First-principles data

- Ir(CH2CHCH2)3* + O* -> Ir(CH2CHCH2)2* + CH2CH(CH2)O* on Ir (211): harmonic transition-state theory on RPBE//rev-vdW-DF2 (remark: the path may rise further; a much lower path may exist; only an estimate, as no saddle converged; further bonds break past the saddle) log10 of the forward rate constant in s⁻¹ (200 °C, per site at unit coverages) -36.9, log10 of the forward rate constant in s⁻¹ (300 °C, per site at unit coverages) -27.8, log10 of the forward rate constant in s⁻¹ (400 °C, per site at unit coverages) -21.3, log10 of the backward rate constant in s⁻¹ (300 °C, per site at unit coverages) -29.1